Calculated properties

compound  case  method  remark  result
amorphous HfO2 with 6.7×10¹⁴ OH/cm²  reaction C7H18NO3Si* + H* → C7H19NO3Si at a full inhibitor layer of (3-aminopropyl)triethoxysilane (bound by APTES + H* → SiC7H18NO2* + C2H6O; 1.7 per nm²), 1.19 nm² cell  r2SCAN+rVV10  one patch of a glass that a learned potential made; the reference surface relaxed to a lower form  H-O distance at the transition state (a bond that the reaction forms) 1.12 Å; O-H distance at the transition state (a bond that the reaction breaks) 1.37 Å; N-Hf distance at the transition state (a bond that the reaction breaks) 2.40 Å; O-Hf distance at the transition state (a bond that the reaction breaks, shorter of two) 2.27 Å; O-Hf distance at the transition state (a bond that the reaction breaks, longer of two) 3.70 Å; lower bound on the transition state's imaginary frequency 549 cm-1
amorphous SiO2 with 4.1×10¹⁴ OH/cm²  reaction O-H* + Ru(acac)3 → O-Ru(acac)2* + Hacac (Ru(acac)3 = tris(acetylacetonato)ruthenium) at a full inhibitor layer of (dimethylamino)trimethylsilane (bound by SiMe3(NMe2) + H* → SiC3H9* + C2H7N; 2.8 per nm²), less one molecule per cell,, 1.45 nm² cell, gas at 10 Pa  transition-state theory on rev-vdW-DF2//r2SCAN+rVV10  not checked against measurements; from a constrained structure, not a true saddle; one patch of a glass that a learned potential made; the slab has a lower form; the top may be a constrained point on the way into the layer; with estimated vibrations  log10 of the reaction probability per collision (250 °C) -20.5
bare ruthenium(0001)  reaction [C7H18NSi]* + Ru(EtCp)2 → EtCp* + [C7H18NSi]Ru(EtCp)* (Ru(EtCp)2 = bis(ethylcyclopentadienyl)ruthenium) at a full inhibitor layer of (diethylamino)trimethylsilane (bound by SiMe3(NEt2) → SiC7H18N* + ½ H2; 1.9 per nm²), 1.57 nm² cell, gas at 10 Pa  transition-state theory on r2SCAN+rVV10  not checked against measurements; from a constrained structure, not a true saddle; with estimated vibrations  log10 of the prefactor of the reaction from the adsorbed state in s⁻¹ (250 °C) 12.8; log10 of the rate constant of the reaction from the adsorbed state in s⁻¹ (250 °C) -32.7
Si(100)-(2×1) surface with one NH2 and one H per dimer and all NH2 groups aligned on one side of the row  reaction N-H* + MoOCl4 → N-MoOCl3* + HCl, 1.18 nm² cell, gas at 10 Pa  transition-state theory on optB88-vdW//r2SCAN+rVV10  r2SCAN+rVV10 missed its lab check on sticking probabilities; an electron probably moves on adsorption; the path was followed in a higher electronic state  Arrhenius activation energy of the reaction from the adsorbed state (250 °C) 0.58 eV; log10 of the rate constant of the reaction from the adsorbed state in s⁻¹ (250 °C) 5.8
bare copper(100)  reaction MoCl5 → MoCl4* + Cl*, 1.01 nm² cell  optB88-vdW//r2SCAN+rVV10  r2SCAN+rVV10 missed its lab check on barriers; the saddle may be that of another motion  activation barrier (from the adsorbed state) 0.23 eV; transition-state energy (relative to the separated reactants) -3.01 eV
bare W(110)  MoCl5 adsorbed on a full inhibitor layer of phenylphosphonic acid (bound by PhPO3H2 → PC6H6O3* + ½ H2; 2.0 per nm²), 1.48 nm² cell  r2SCAN+rVV10  the adsorbed precursor is ionized, so this holds only at about one per cell  shortest distance from the molecule's Cl to an inhibitor's H 2.06 Å; height of the precursor's Mo above the undisturbed layer's top heavy atom 1.6 Å; net Bader charge of the adsorbed molecule -0.79 e
amorphous MoO3 with 4.1 OH per nm² (a model of molybdenum's native oxide), carrying the product of O-H* + Ru(EtCp)(dmpd) → O-Ru(EtCp)* + Hdmpd  reaction Ru(EtCp)* + H2 → RuH(EtCp)* + H* (with that H on an atom that held the fragment), 1.46 nm² cell  rev-vdW-DF2//r2SCAN+rVV10  not checked against measurements; one patch of a glass that a learned potential made; the precursor's own reaction is doubtful  reaction energy (from the separated reactants to the adsorbed products) -0.23 eV
bare rhodium(111)  reaction MoCl5 → MoCl4* + Cl* at a full inhibitor layer of butanethiol (bound by BuSH → C4H9S* + ½ H2; 7.0 per nm²), less one molecule per cell,, 0.99 nm² cell, gas at 10 Pa  transition-state theory on rev-vdW-DF2//r2SCAN+rVV10  not checked against measurements; an inhibitor lifts off the surface, over an unknown barrier; each molecule is taken to wait as the bound ion; from a constrained structure, not a true saddle; includes a rearrangement of the surface; its electronic state is in doubt; r2SCAN+rVV10's magnetism here may be an artefact; the adsorbed precursor is ionized, so this holds only at about one per cell; the inhibitors move aside, over an unknown barrier; the reference layer relaxed to a lower form; the top may be a constrained point on the way into the layer; with estimated vibrations  Arrhenius activation energy of the reaction from the adsorbed state (400 °C) 3.72 eV; log10 of the rate constant of the reaction from the adsorbed state in s⁻¹ (400 °C) -15.7
bare TiN(100) slab  reaction Ru(tmm)(CO)3 → Ru(tmm)(CO)2* + CO* (Ru(tmm)(CO)3 = tricarbonyl(trimethylenemethane)ruthenium) at a full inhibitor layer of p-toluidine (bound by toluidine → C7H8N* + ½ H2; 5.6 per nm²), 1.78 nm² cell  rev-vdW-DF2//r2SCAN+rVV10  not checked against measurements; a surface atom is drawn up, over an unknown barrier; from a constrained structure, not a true saddle; its electronic state is in doubt  transition-state energy (relative to the separated reactants) 6.46 eV; activation barrier (from the adsorbed state) 6.76 eV; shift of the transition-state energy by the inhibitor (inhibited less uninhibited surface, each at its best site) 6.76 eV
amorphous Al2O3 with 7.2×10¹⁴ OH/cm²  reaction SiCl4 → SiCl3* + Cl* (with one of the surface's OH pulled off it and onto the Si in the product's settled form, so that the unit has no bond to the surface), 1.11 nm² cell  r2SCAN+rVV10  one patch of a glass that a learned potential made; other bonds change too; the slab has a lower form  Bader charge of the reacting Al atom at the transition state 2.60 e; Bader charge of the reacting O atom at the transition state -1.52 e; Bader charge of the reacting Si atom at the transition state 3.08 e; Bader charge of the reacting Cl atom at the transition state -0.75 e
hydroxylated hexagonal La2O3(0001), with 10.0 OH per nm²  reaction [C4H9S]* + Hf(NMe2)4 → NMe2* + [C4H9S]Hf(NMe2)3 (Hf(NMe2)4 = tetrakis(dimethylamido)hafnium) at a full inhibitor layer of butanethiol (bound by BuSH + OH* → C4H9S* + H2O; 5.8 per nm²), 1.20 nm² cell, gas at 10 Pa  transition-state theory on optB88-vdW//r2SCAN+rVV10  not checked against measurements; from a constrained structure, not a true saddle; the final products' energy is unknown; the slab has a lower form; the surface has many forms, and lower ones may exist; with estimated vibrations  log10 of the net rate per site in s⁻¹, ignoring competing reactions (150 °C) -117.4; log10 of the net rate per site in s⁻¹, ignoring competing reactions (250 °C) -96.5; log10 of the net rate per site in s⁻¹, ignoring competing reactions (350 °C) -82.3
Si0.5Ge0.5(100)-(2×1) slab with one Cl adsorbed on each atom of the surface dimers  Si3H8 adsorbed, 1.22 nm² cell  r2SCAN+rVV10  one random arrangement of the alloy  shortest distance from the molecule's Si to the surface's Cl 3.79 Å